Calculated properties

| Crystal | Symmetry | System | Theory | Remark | Energy of substitution [eV] |
|---|---|---|---|---|---|
| cubic calcium lanthanum oxide (CaLa2O4) | Fd-3m, #227 | N substitutional on O (N_O), 1/32 substitution | GGA-PBEsol | - | 5.62 |
| La6GeTe3S2 | C2/m | P substituting for Te (site 2 of 2), 1 in 9 | DFT-LDA | doubtful: it includes the strain energy of another functional's geometry | 0.36 |
| rhombohedral Zn2Mg2S3Se | R3m, #160 | Cd substitutional on Zn (Cd_Zn) (next to 4 S), 1/8 substitution | r²SCAN | - | 0.28 |
| monoclinic TaLaO4 | - | Cd substitutional on Ta (Cd_Ta), 1/4 substitution | GGA-PBEsol | - | 11.89 |
| rhombohedral intermetallic CaPd2NiGa4 | R-3m, #166 | Pt substitutional on Pd (Pt_Pd), 1/8 substitution | GGA-PBEsol | - | -0.18 |
| orthorhombic hafnium tin telluride (HfSnTe4) | Cmc21, #36 | Sb substitutional on Te (Sb_Te) (site 4 of 4), 1/24 substitution | HSE06+D3(BJ) | - | 0.99 |
| rhombohedral intermetallic Nb3Mo4 | R-3, #148 | Ta substitutional on Nb (Ta_Nb), 1/12 substitution | GGA-PBEsol | - | -0.14 |
| tetragonal intermetallic Sr3Ni4Cu4 | I-42m, #121 | Co substitutional on Cu (Co_Cu), 1/12 substitution | HSE | doubtful: it includes the strain energy of another functional's geometry | 0.29 |
| Mg2CdHgSe4 | I-42m | Bi substituting for Se, 1 in 16 | r²SCAN | doubtful | 2.98 |
| InNbO4 | P2/c | Bi substituting for Nb, 1 in 4 | GGA-PBEsol | - | 6.78 |
| Sc3Hf2Sb3 | P63/mcm | Bi substituting for Sb, 1 in 12 | mBEEF | doubtful: it includes the strain energy of another functional's geometry | 0.81 |
| A15 Ta3Au | Pm-3n | Na substituting for Au, 1 in 8 | PET-MAD-S 1.6 (machine-learned potential) | - | 3.65 |
| tetragonal scandium vanadium rhodium boride (Sc2VRh5B2) | P4/mbm, #127 | Nb substitutional on vanadium (Nb_V), 1/4 substitution | r²SCAN | - | -0.03 |
| InGa3As2Sb2 | C2 | Ti substituting for In, 1 in 4 | MACE-MPA-0 (machine-learned potential) | - | 0.62 |
| Mg2CrMn3S8 | R-3m | As substituting for S (next to 1 Mg and 3 Mn), 1 in 16 | SevenNet-l3i5 (machine-learned potential) | - | 1.52 |
| monoclinic Al2MgGeN4 | Pm, #6 | As substitutional on N (As_N) (next to 1 Al, 1 Ge and 2 Mg), 1/16 substitution | r2SCAN+D3(BJ)-ATM | - | 4.95 |
| orthorhombic lanthanum ruthenium nitride (La2RuN3) | Immm, #71 | S substitutional on N (S_N) (next to 2 Ru), 1/15 substitution | r²SCAN | doubtful | 0.26 |
| cubic intermetallic V7Rh | Im-3m, #229 | Au substitutional on Rh (Au_Rh), 1/4 substitution | TM | doubtful: it includes the strain energy of another functional's geometry | 1.19 |
| tetragonal yttrium molybdenum oxide (Y2Mo2O7) | I41/amd, #141 | C substitutional on O (C_O) (next to 4 Y), 1/28 substitution | GGA-PBEsol | doubtful | 7.99 |
| orthorhombic intermetallic Ru3PtAl4 | Pmmm, #47 | Ge substitutional on Al (Ge_Al) (next to 6 Al, 2 Pt and 6 Ru), 1/16 substitution | GGA-PBEsol | - | 0.60 |
| NiIn2Te4 | I-4 | Cu substituting for Ni, 1 in 5 | r²SCAN | doubtful: the cells may be in different spin or electronic states, so their differences needn't come from the stated change | -0.41 |
| orthorhombic zirconium titanium tantalum silicide (ZrTiTa2Si8) | Pmm2, #25 | Mn substitutional on Ti (Mn_Ti), 1/4 substitution | r2SCAN+rVV10 | doubtful: it includes the strain energy of another functional's geometry | 1.89 |
| D022 Al3V | - | Mg substitutional on Al (Mg_Al) (site 1 of 2), 1/27 substitution | GGA-PBEsol | - | 0.89 |
| cubic intermetallic Cu3Al | Pm-3n, #223 | Ge substitutional on Al (Ge_Al), 1/8 substitution | r²SCAN | - | 0.59 |